Calculated properties

HSE06 gives a vanadium-on-B substitution in zincblende boron nitride (charge 0, spin 1, about Td symmetry, nucleus: N with 4 B at 1.54 to 1.57 Å, 3.98 Å from the atom with the most spin, mean of 12 alike) a principal ¹⁴N hyperfine value (smallest in size) of 0.20 MHz, a principal ¹⁴N hyperfine value (middle in size) of 0.23 MHz, a principal ¹⁴N hyperfine value (largest in size) of 0.50 MHz and a core-polarization part of the isotropic ¹⁴N hyperfine coupling of 0.00 MHz.
HSE06 predicts that the V_N–Hf_Al center in AlN (aluminum nitride) (charge 0, spin 1, about Cs symmetry, nucleus: N with 4 Al at 1.87 to 1.91 Å, 3.57 Å from the atom with the most spin, mean of 2 alike) has a principal ¹⁴N hyperfine value (smallest in size) of 8.79 MHz, a principal ¹⁴N hyperfine value (middle in size) of 8.83 MHz, a principal ¹⁴N hyperfine value (largest in size) of 12.7 MHz and a core-polarization part of the isotropic ¹⁴N hyperfine coupling of -1.06 MHz.